decomposition of TiI3* into TiI2* and I* over Si/Ti-terminated TiSi2(131) in the C54 phase (lattice constants ordered a < b < c) / RPBE//rev-vdW-DF2 / activation barrier from the adsorbed reactant: 0.10 eV
dissociation of adsorbed CH$_{3}$NH into adsorbed CH$_{3}$N and H on Mo(110) / RPBE//rev-vdW-DF2 / activation barrier from the adsorbed reactant: 0.43 eV
CH$_{2}$C(O)CHCC* → CCCHCO* + CH$_{2}$* on Ru(10$\bar{1}$1) / RPBE//rev-vdW-DF2 / activation barrier from the adsorbed reactant: 1.04 eV
dissociation of adsorbed RhO(CH$_{2}$CHCH$_{2}$) into adsorbed Rh(CH$_{2}$CHCH$_{2}$) and O on Rh(211) / rev-vdW-DF2 (remark: this method missed its lab check) / activation barrier from the adsorbed reactant: 0.48 eV
AlH$_{2}$(CH$_{3}$)* ⟶ AlH(CH$_{3}$)* + H* at the Al-terminated (110) facet of γ-phase TiAl / rev-vdW-DF2 (remark: this method missed its lab check) / activation barrier from the adsorbed reactant: 0.01 eV / energy of the transition state relative to the gas-phase reactant: -2.02 eV
dissociation of adsorbed CH$_{2}$CHCHCH$_{2}$O into adsorbed CH$_{2}$CHCHCH$_{2}$ and O on Ir(211) / optB88-vdW//rev-vdW-DF2 (remark: the same calculation in rev-vdW-DF2 missed its lab check) / activation barrier from the adsorbed reactant: 1.14 eV
reaction Ti(N(CH3)2)2(NH3)* → Ti(HN(CH3)2)(N(CH3)2)(NH2)* on N/Ti-terminated TiN(100) / r2SCAN+rVV10//rev-vdW-DF2 (remark: the same calculation in rev-vdW-DF2 missed its lab check) / activation barrier from the adsorbed reactant: 0.99 eV
reaction cyclo[C(CH2CH3)(SiH)CHCHCHCH]* → (EtCp)* + SiH* on Ni/Si-terminated NiSi(010) (axes b < a < c) / r2SCAN+rVV10//rev-vdW-DF2 (remark: the same calculation in rev-vdW-DF2 missed its lab check) / activation barrier from the adsorbed reactant: 0.85 eV
scission of chemisorbed SiBr into Br and Si adatoms on Si-terminated Mo$_{3}$Si(110) / r2SCAN+rVV10//rev-vdW-DF2 (remark: the same calculation in rev-vdW-DF2 missed its lab check; the saddle is mainly another motion than the bond's breaking) / activation barrier from the adsorbed reactant: 0.30 eV